First-principles data

PBEsol (partly with r2SCAN force constants) + T-matrix and Boltzmann transport run on diamond cubic silicon, Ar at an interstitial site, neutral, defect concentration 1 × 10²⁰ cm⁻³ (remark: the same calculation in r2SCAN missed its lab check) finished: mean phonon-defect scattering rate at 1 THz (force-constant perturbation only) = 0.074 ns⁻¹, mean phonon-defect scattering rate at 1.5 THz (force-constant perturbation only) = 0.38 ns⁻¹, mean phonon-defect scattering rate at 2 THz (force-constant perturbation only) = 1.3 ns⁻¹, mean phonon-defect scattering rate at 3 THz (force-constant perturbation only) = 27 ns⁻¹, mean phonon-defect scattering rate at 4 THz (force-constant perturbation only) = 87 ns⁻¹, mean phonon-defect scattering rate at 6 THz (force-constant perturbation only) = 140 ns⁻¹
PBEsol on HSE06 geometries run on m-zirconia, Cu substituting for Zr, charge +2, spin 3/2, about C1 symmetry, nucleus: Cu with 4 O at 1.80 to 1.84 Å, part of the defect, 1.84 Å from the atom with the most spin (remark: transition-metal guests' couplings missed their lab check; a lower, rearranged state exists; the ground state is unsure) finished: copper-63 isotropic hyperfine parameter = -25.2 MHz, ⁶³Cu anisotropic hyperfine constant b (A∥ = a + 2b) = 9.37 MHz
PBE0-D3(BJ)//ωB97X-D3(BJ) run on gas-phase dissociative electron attachment e⁻ + GeCl3(OSiMe3) → GeCl2(OSiMe3)⁻ + Cl (remark: not checked against measurements) finished: thermochemical onset at 0 K = 0.36 eV
a collision-limit estimate on CCSD(T)//PBE0-D3(BJ) run on the gas-phase reaction MoO(NMe2)4 → MoO(NMe2)3 + NMe2 (remark: not checked against measurements) finished: maximum possible log10 k∞ at 200 °C, k∞ in s⁻¹ = 2.6, maximum possible log10 k∞ at 300 °C, k∞ in s⁻¹ = 5.6, maximum possible log10 k∞ at 400 °C, k∞ in s⁻¹ = 7.7
HSE06 (partly with r2SCAN force constants) + T-matrix and Boltzmann transport run on sapphire (alumina), H at an interstitial site, -1 charge state, 1 × 10²⁰ defects per cm³, excluding scattering by free carriers, isotropic average (remark: the same calculation in r2SCAN missed its lab check on dopants that give free carriers; the defect's scattering is probably a little low) finished: lattice thermal conductivity κL at 200 K = 56.4 W m⁻¹ K⁻¹, lattice thermal conductivity κL at 400 K = 23.1 W m⁻¹ K⁻¹, lattice thermal conductivity κL at 600 K = 15.2 W m⁻¹ K⁻¹
RPBE//rev-vdW-DF2 run on Mo(C2H4)F5 on the (110) surface of molybdenum (remark: the same calculation in rev-vdW-DF2 missed its lab check; some starts fell apart, so it may be short-lived) finished: ΔEf [Mo(s), CH4(g), HF(g), H2(g) reference] = -0.29 eV
PBEsol run on wurtzite AlN with 33.3% Sc on the cation sublattice, (0001) epitaxial film, +1% biaxial strain, alloy modeled by one Al32Sc16N48 SQS (remark: the same calculation in r2SCAN+rVV10 missed its lab check) finished: electromechanical coupling coefficient k_t² = 31.5 %
r2SCAN+rVV10 run on a single Ru adatom on one layer of pseudomorphic Au on W(110) (remark: the added element's arrangement is assumed) finished: shortest adatom–Au bond length at the global-minimum site = 2.61 Å, height h at the preferred adsorption site, above the top atom of the clean surface = 1.88 Å, net Bader charge at the lowest-energy adsorption site = 0.35 e, unsigned Hirshfeld spin moment of the adatom in its ground-state adsorption site = 2.72 Bohr magnetons
r2SCAN+rVV10 run on solid SnF4 [I4/mmm], etch reaction SnF4(s) + H2(g) → SnHF3(g) + HF(g) finished: overall ΔE per removed atom = 2.26 eV
r2SCAN+rVV10 run on N2O/c-TaN(100), clean surface, distorted, molecular adsorption, coverage 0.65 nm⁻² (remark: the thin slab distorts; the surface is metastable, as it has a lower form; at best metastable, as a reacted form is lower in r2SCAN+rVV10) finished: net Bader charge of the adsorbate = -1.71 e, ΔΦ = 0.67 eV
harmonic transition-state theory on r2SCAN+rVV10//rev-vdW-DF2 run on the reaction NH3* + I* → NH2* + HI* on Si-terminated TaSi2(10-12) (remark: the same calculation in rev-vdW-DF2 missed its lab check on barriers) finished: common logarithm of the rate constant of the back reaction in s⁻¹ per site, at 300 °C and unit coverages = 7.9
ωB97M-V/C-PCM//B3LYP-D4 run on attack of H3PO4(aq) that breaks the Si–N bond of Si(OH)F2-NHSiH3 (a cluster representing silicon nitride), microsolvated by 3 extra waters, 1 mol/L etchant, associative route (remark: this method missed its lab check; no saddle was found, so a constrained structure stands in for it) finished: TS3 free energy vs. free reactants (Si-N bond rupture, 25 °C) = 30.8 kJ/mol